Simulation summary

According to GGA-PBEsol, Zn3CuO [Pm-3m] has a bulk modulus of 106 GPa.
At the r²SCAN level, MgSn4Te5 [#87] shows a bulk modulus of 44 GPa.
According to r2SCAN+D3(BJ), HfNbSe2Te2 [#8] has a bulk modulus of 33 GPa.
According to DFT-LDA, Sn2HgS3 [I4/mmm] has a bulk modulus of 70 GPa.
At the SevenNet-0 (machine-learned potential) level, Fe2NiPt [#123] shows a bulk modulus of 91 GPa.
According to r²SCAN, Ba5Mg [P-62m] has a bulk modulus of 8 GPa.
According to AM05, CsRbBa2P2 [#115] has a bulk modulus of 22 GPa.
According to SevenNet-0 (machine-learned potential), Ag5Al4 [#2] has a bulk modulus of 91 GPa.